Simulation summary

Within HSE06, Au2 Ge1 P4 Sn1 (#121) is found to have a calculated band gap of 0.00 eV.
Within LDA, WFePt6 (P4/mmm) is found to have a calculated band gap of 0.00 eV.
Within PBEsol+D3, Li2BeSiTe4 (P1) (+1.5% biaxial strain in the (001) plane) is found to have a calculated smallest direct gap of 0.609 eV.
Ag1 Al2 I1 S3 (#8) was studied in vdW-DF-C09 (remark: doubtful), where its hole mass (harmonic mean over directions) equals 0.872 m_e.